Computed values

Task: estimate the HSE06 with spin–orbit coupling result for gold monoiodide (AuI) (P42/ncm).
Answer: undoped carriers of each sign (900 K) 5.1e+14 per cm³

Task: estimate the r²SCAN with spin–orbit coupling result for ZnSe (R3m).
Answer: undoped carriers of each sign (900 K) 3.1e+14 per cm³

Q: What does r²SCAN with spin–orbit coupling give for BiGa2S4 (P4/nnc)?
A: The undoped carriers of each sign (900 K) is 2.5e+15 per cm³.

Q: What does r²SCAN with spin–orbit coupling give for sodium arsenide (Na3As) (P63/mmc) (remark: The undoped crystal's own electrons and holes change the coefficient by 10 μV/K or more up to 10¹⁸ per cm³ at 600 K and up to 10¹⁹ at 900 K, and the second set's often at heavier doping and lower temperature too. Those values, of which some even have their sign reversed, hang on the gap, and on giving electrons and holes the same relaxation time. r2SCAN usually makes a gap too narrow. HSE06 gives these bands a gap of 0.66 eV)?
A: The undoped carriers of each sign (300 K) is 4.9e+13 per cm³.

Q: What does r²SCAN with spin–orbit coupling give for Ca2Ga2Se2S3 (P-3m1)?
A: The undoped carriers of each sign (600 K) is 1.2e+14 per cm³.

Task: estimate the r²SCAN with spin–orbit coupling result for hexagonal magnesium boron nitride.
Answer: undoped carriers of each sign (900 K) 1.7e+15 per cm³

Q: What does HSE06 with spin–orbit coupling give for Pt4SeS3 (P-4m2)?
A: The undoped carriers of each sign (600 K) is 9.3e+13 per cm³.

Q: What does HSE06 with spin–orbit coupling give for CdBaSbF (P4/nmm)?
A: The undoped carriers of each sign (300 K) is 3.4e+13 per cm³.

Q: What does HSE06 with spin–orbit coupling give for ScBiS3 (P21/m)?
A: The undoped carriers of each sign (600 K) is 1.3e+14 per cm³.

Task: estimate the HSE06 with spin–orbit coupling result for Cd2GeAs4 (Pnma).
Answer: undoped carriers of each sign (300 K) 1.5e+13 per cm³

Q: What does r²SCAN with spin–orbit coupling give for InScS3 (P21/m)?
A: The undoped carriers of each sign (900 K) is 6.5e+14 per cm³.

Q: What does r²SCAN with spin–orbit coupling give for BaB2Se6 (Cmce)?
A: The undoped carriers of each sign (900 K) is 6.4e+14 per cm³.

Task: estimate the HSE06 with spin–orbit coupling result for BaAuTeF (P4/nmm).
Answer: undoped carriers of each sign (600 K) 1.3e+14 per cm³

Q: What does HSE06 with spin–orbit coupling give for SnAu2BaS4 (C2221)?
A: The undoped carriers of each sign (600 K) is 3.2e+13 per cm³.

Task: estimate the HSE06 with spin–orbit coupling result for ScAgSrSe3 (P21/m).
Answer: undoped carriers of each sign (600 K) 6.4e+13 per cm³

Q: What does r²SCAN with spin–orbit coupling give for P2S7 (P-1)?
A: The undoped carriers of each sign (900 K) is 1.3e+15 per cm³.